Computed values

thermal ALD of W on W(110) from W(C6H6)2, then N2H4, doses: 10 Pa for 2 s then 100 Pa for 10 s, with 5 s purges
functional: a mean-field microkinetic model on rev-vdW-DF2 (worse than guessing on published processes)
remark: this model missed its lab check; the model has no sink for the precursor's carbon, so any that stays limits growth; saturation is unsure, as dense layers rebuild the surface; no growth of W, with solid WC favoured; that may be false, as this functional puts deposition too far uphill; the lack of growth may be false, as a ligand can't leave in the model
net per-cycle W growth at 100 °C: 0.00 atoms/nm²